Ni2GaGe3 (P-4m2) was studied in r²SCAN, where its volume equals 15.0 Å³ per atom.